Computed values

Task: estimate the rev-vdW-DF2 result for the reaction Mo(N(CH3)2)4* + H* → Mo(N(CH3)2)3* + HN(CH3)2* on Mo(110) precovered with 4.6 H per nm² (simulation cell of 1.75 nm² in the surface plane) (remark: this method missed its lab check on clean surfaces' barriers; the clean surface's cell may differ in width).
Answer: E_TS(covered) − E_TS(clean), both relative to the gas phase 0.05 eV